DD-r2SCAN run on wurtzite GaN, vacancy–Cd complex (VGa–CdGa), total spin moment of 0 μB in the 0 charge state and 1 μB in the -1 charge state, with a metastable structure in the -1 charge state (remark: the same atoms are lower as another defect; a lower electronic state was found; such barriers missed their lab check, and real ones can be far lower) finished: classical e⁻ capture barrier (CCD curve crossing, q_initial = 0) = 0.14 eV, Marcus activation energy for electron capture by the defect in charge state 0 = 0.11 eV, Marcus activation energy for hole capture by the defect in charge state -1 = 0.24 eV
HISS run on monoclinic HfO2, vacancy–C complex (VO–CO), 4-fold Hf-coordinated O site (mean distance 2.20 Å) and 3-fold Hf-coordinated O site (mean distance 2.08 Å), total magnetic moment 1 μB for q = +1 and 0 μB for q = 0 (remark: one charge is never the lowest (negative U); the host also self-traps holes; from an extrapolated curve; such barriers missed their lab check, and real ones can be far lower) finished: classical hole trapping barrier from configuration-coordinate potential energy curves, defect charge 0 before capture = 1.00 eV
r2SCAN run on beta-Ga2O3 (C2/m, monoclinic), vacancy–Ca complex (VGa–CaGa), Ga sites: CN = 4 to O, d_avg = 1.84 Å, and CN = 4 to O, d_avg = 1.84 Å, M = 4 μB (q = +2), 3 μB (q = +1), metastable at q = +1 (remark: it has rearranged away from the named sites; one charge is never the lowest (negative U); the same atoms are lower as another defect; the spin is unsure; the carrier changes its orbital on the way; one charge would lose its carrier to a band; a real capture probably passes through an excited state; from an extrapolated curve; such barriers missed their lab check, and real ones can be far lower) finished: classical e⁻ capture barrier (CCD curve crossing, q_initial = +2) = 1.90 eV, Marcus activation energy for electron capture by the defect in charge state +2 = 1.73 eV
HSE06 run on 3C-SiC (F-43m, cubic), B replacing C (BC), spin state with total moment 2 μB for defect charge +1 and 1 μB for defect charge 0 (remark: from an extrapolated curve; such barriers missed their lab check, and real ones can be far lower) finished: classical e⁻ capture barrier (CCD curve crossing, q_initial = +1) = 1.65 eV, Marcus activation energy for electron capture by the defect in charge state +1 = 2.19 eV, classical hole trapping barrier from configuration-coordinate potential energy curves, defect charge 0 before capture = 0.02 eV, Marcus activation energy for hole capture by the defect in charge state 0 = 0.02 eV
DD-r2SCAN run on cubic GaAs, Ru interstitial defect (Ru_{i}), spin state with total moment 0 μB for defect charge +2 and 1 μB for defect charge +1 (remark: the carrier changes its orbital on the way; from an extrapolated curve; such barriers missed their lab check, and real ones can be far lower) finished: classical e⁻ capture barrier (CCD curve crossing, q_initial = +2) = 1.56 eV
r2SCAN run on beta-Si3N4, C–B complex (CN–BSi), at the N site with 3 Si neighbors (average distance 1.73 Å), spin moment 1 μB in the +1 charge state and 0 μB in the 0 charge state (remark: from an extrapolated curve; such barriers missed their lab check, and real ones can be far lower) finished: classical hole trapping barrier from configuration-coordinate potential energy curves, defect charge 0 before capture = 0.32 eV, Marcus activation energy for hole capture by the defect in charge state 0 = 0.17 eV
HSE06 run on hexagonal La2O3 (P-3m1, trigonal), Ti replacing La (TiLa), spin state with total moment 0 μB for defect charge +1 and 1 μB for defect charge 0 (remark: the host also self-traps holes; such barriers missed their lab check, and real ones can be far lower) finished: classical hole trapping barrier from configuration-coordinate potential energy curves, defect charge 0 before capture = 1.37 eV
DD-r2SCAN run on wurtzite AlN (P6_3mc, hexagonal), Cl replacing N (ClN), spin state with total moment 0 μB for defect charge 0 and 1 μB for defect charge -1 (remark: such barriers missed their lab check, and real ones can be far lower) finished: classical e⁻ capture barrier (CCD curve crossing, q_initial = 0) = 0.00 eV, Marcus activation energy for electron capture by the defect in charge state 0 = 0.00 eV
HSE06 run on α-Al2O3, Fe interstitial defect (Fe_{i}), total spin moment of 0 μB in the +2 charge state and 1 μB in the +1 charge state, with a metastable structure in the +1 charge state (remark: the spin is unsure; a lower electronic state was found; from an extrapolated curve; such barriers missed their lab check, and real ones can be far lower) finished: classical e⁻ capture barrier (CCD curve crossing, q_initial = +2) = 0.37 eV
HISS run on anatase (TiO2), N replacing O (NO), total spin moment of 2 μB in the +3 charge state and 1 μB in the +2 charge state, with a metastable structure in the +2 charge state (remark: one charge is never the lowest (negative U); the host also self-traps holes; from an extrapolated curve; such barriers missed their lab check, and real ones can be far lower) finished: classical hole trapping barrier from configuration-coordinate potential energy curves, defect charge +2 before capture = 0.21 eV
DD-r2SCAN run on diamond-cubic Ge, Sb–P complex (SbGe–PGe), spin state with total moment 1 μB for defect charge +1 and 0 μB for defect charge 0 (remark: one charge is never the lowest (negative U); it has rearranged away from the named sites; the pair isn't bound at some charges; one vibration describes it poorly; such barriers missed their lab check, and real ones can be far lower) finished: classical hole trapping barrier from configuration-coordinate potential energy curves, defect charge 0 before capture = 0.08 eV
HISS run on HfZrO4 (Pc, monoclinic), Zn replacing Hf (ZnHf), spin state with total moment 0 μB for defect charge 0 and 1 μB for defect charge -1 (remark: a lower electronic state was found; one charge is never the lowest (negative U); one vibration describes it poorly; the host also self-traps holes; such barriers missed their lab check, and real ones can be far lower) finished: classical hole trapping barrier from configuration-coordinate potential energy curves, defect charge -1 before capture = 0.52 eV